DFT results

r2SCAN+rVV10 run on polar orthorhombic (Pca21) Hf0.5Zr0.5O2 with Gd on 6.25% of the cation sites and compensating vacancies on 1.56% of the O sites, (111) film at -2% biaxial strain, one quasi-random Hf15Zr15Gd2O63 cell finished: average Bader charge per Gd atom = 2.19 e, average Bader charge per Hf atom = 2.72 e, average Bader charge per Zr atom = 2.68 e, average Bader charge per O atom = -1.36 e
r2SCAN+rVV10 run on tetragonal (P42/nmc) ZrO2:Gd with Gd at a cation-site fraction of 6.25% and compensating V_O at an O-site fraction of 1.56%, clamped to the polar phase's (111) plane at -1% biaxial strain, in its own lowest orientation, one quasi-random Zr30Gd2O63 cell finished: average Bader charge per Gd atom = 2.22 e, average Bader charge per Zr atom = 2.69 e, average Bader charge per O atom = -1.35 e